DFT results

Formula & Symmetry & Case & expt. & Functional & Work function [eV] \\
\hline
Ta9Nb7C12N6 & P-31m & (2-1-14) surface & - & r2SCAN meta-GGA & 3.6 \\
Hf1 N3 Y2(103) slab & Immm, #71 & - & - & r2SCAN meta-GGA & 1.6 \\
hcp copper(20-21) slab & - & - & Cu (Fm-3m): work function = 4.8 eV (photoelectric) & r2SCAN meta-GGA & 4.7 \\
C2 Ce1 Ta1(001) slab & Pnma, #62 & - & - & r2SCAN meta-GGA & 4.1 \\
SmRu2Si2 & Pnma & (113) surface & - & r2SCAN meta-GGA & 4.2 \\
MgFeIr2 & Fm-3m & (311) surface & - & r2SCAN meta-GGA & 3.9 \\
Au2 Cu1 Ti3(001) slab & Pmma, #51 & - & - & GGA-PBEsol & 4.8 \\
C5 Y4(201) slab & Pbam, #55 & - & - & r2SCAN+rVV10 & 2.5 \\